Bi2OS2 (space group P4/nmm), P substituting for S (1-fold site), 12.5% P; rVV10; a-axis length 3.996 Å; length of lattice vector c 14.31 Å; mean nearest-neighbor distance d_NN of the dopant site 2.621 Å; change in average atomic volume 0.388 %